First-principles data

Task: estimate the r2SCAN+rVV10 result for the band of the Si-O stretch of OH bonded to Hf and Si (one mode per cell) at the reacting site before the step O-HfBr3* + NH3 → O-HfBr2(NH2)* + HBr (earlier: HfBr4 binds at O-H and loses Br as HBr) on SiO$_2$(101) (α-cristobalite, 4.9 single silanols/nm²) (cell area 1.6 nm²).
Answer: mean length of the stretching bonds 1.677 Å and Cartesian force constant between the bond's two atoms (along the bond) 18.4 eV/Å²

Task: estimate the GGA-PBEsol result for the band of the C-C stretch of CH3 bonded to C (mixed with the N-C stretch of CH2 bonded to C and N; the lower in wavenumber of 2 such; 3 modes per cell) at the reacting site after the step Si-H* + Hf(NEtMe)4 → Si-Hf(NEtMe)3* + HNEtMe on (111) face of silicon with one hydrogen atom chemisorbed on each outermost atom (cell area 1.2 nm²) (remark: the product may have lower forms).
Answer: mean length of the stretching bonds 1.523 Å

Q: What does GGA-PBEsol give for the band of the symmetric N-H stretch of hydrogen-bonded NH2 bonded to Hf and Si (one mode per cell) at the reacting site after the step N-HfCl3* + N2H4 → N-HfCl2(NHNH2)* + HCl (earlier: HfCl4 binds at N-H and loses Cl as HCl) on β-Si3N4(0001) with 6.0 NH2 and 6.0 NH per nm² (1.5 nm² cell) (remark: the product may have lower forms)?
A: The mean length of the stretching bonds is 1.040 Å.